DFT results

rev-vdW-DF2 run on the reaction CH3C(C)CH2* → CH3C(C)CH* + H* on Ru(0001) finished: TS C···H distance (bond cleavage) = 1.59 Å, ν‡ (magnitude of the imaginary frequency, fixed slab) = 822 cm⁻¹, net Bader charge of the adsorbate at the transition state = -0.74 e, zero-point vibrational energy correction to the forward reaction barrier = -0.13 eV
rev-vdW-DF2 run on reaction Rh(acac)(cod)* → Rh(CH3C(O)CHC(CH2)O)(cod)* + H* on Rh(111) precovered with 1.3 acac per nm², 1.57 nm² cell, acac: acetylacetonate, cod: 1,5-cyclooctadiene finished: TS C···H distance (bond cleavage) = 1.49 Å, ν‡ (magnitude of the imaginary frequency, fixed slab) = 888 cm⁻¹, net Bader charge of the adsorbate at the transition state = -0.29 e, zero-point vibrational energy correction to the forward reaction barrier = -0.13 eV
rev-vdW-DF2 run on H loss from cyclo[CH(O)CHCHCHCHCH]* to the surface, giving cyclo[CCHCH(O)CHCHCH]* + H*, on Mo(321) finished: TS C···H distance (bond cleavage) = 1.61 Å, ν‡ (magnitude of the imaginary frequency, fixed slab) = 795 cm⁻¹, net Bader charge of the adsorbate at the transition state = -2.02 e, zero-point vibrational energy correction to the forward reaction barrier = -0.18 eV